Calculated properties

compound, system, functional, remark, p-type Schottky barrier height (Fermi level to oxide VBM) [eV]
stack of monoclinic HfO2(001) between TaN(001) electrodes, interface index 1, HSE06, one small model of the interface; this method failed its lab check on electron barriers, 4.72